DFT results

Q: What does PBEsol on rescaled r2SCAN geometries give for B trapped at a vacancy of Os in OsAl in Pm-3m (B next to 7 Os and 1 Al, one Al atom moved from its own site to a site of Os) (remark: not checked against measurements)?
A: The interstitial B–vacancy binding energy without zero-point correction (positive = attractive) is 0.80 eV and the B–vacancy binding energy (relative to interstitial B, positive for attraction, with r2SCAN ZPE correction) is 0.88 eV.

Task: estimate the r2SCAN on rescaled RPBE geometries result for B at a vacancy trap site in cobalt in No. 225 (ferromagnetic, B next to 12 Co) (remark: not checked against measurements; this functional tends to overestimate metals' moments).
Answer: interstitial B–vacancy binding energy without zero-point correction (positive = attractive) 1.59 eV and B–vacancy binding energy (relative to interstitial B, positive for attraction, including RPBE zero-point energy) 1.69 eV

Task: estimate the r2SCAN+rVV10 on rescaled r2SCAN geometries result for B at a vacancy trap site in copper in No. 225 (B next to 12 Cu) (remark: not checked against measurements).
Answer: interstitial B–vacancy binding energy without zero-point correction (positive = attractive) 1.26 eV and B–vacancy binding energy (relative to interstitial B, positive for attraction, with r2SCAN ZPE correction) 1.35 eV

Q: What does r2SCAN give for B at a vacancy trap site in metallic rhodium in No. 225 (B next to 5 Rh) (remark: not checked against measurements)?
A: The interstitial B–vacancy binding energy without zero-point correction (positive = attractive) is 0.60 eV and the E_bind(B_i–vacancy) incl. ZPE (attraction positive) is 0.63 eV.

Task: estimate the r2SCAN result for B bound to the Al vacancy in titanium aluminide in No. 123 (B next to 8 Ti and 4 Al) (remark: not checked against measurements; run without spin, though r2SCAN would give the crystal moments).
Answer: interstitial B–vacancy binding energy without zero-point correction (positive = attractive) 1.36 eV and E_bind(B_i–vacancy) incl. ZPE (attraction positive) 1.45 eV

Q: What does r2SCAN+rVV10 on rescaled r2SCAN geometries give for B bound to the Al vacancy in trinickel aluminide in No. 221 (B next to 8 Ni) (remark: not checked against measurements; run without spin, though r2SCAN would give the crystal moments)?
A: The interstitial B–vacancy binding energy without zero-point correction (positive = attractive) is 0.63 eV and the B–vacancy binding energy (relative to interstitial B, positive for attraction, with r2SCAN ZPE correction) is 0.71 eV.